- Ru5Ag3 (Amm2): MACE-MPA-0 (machine-learned potential) bulk modulus 128 GPa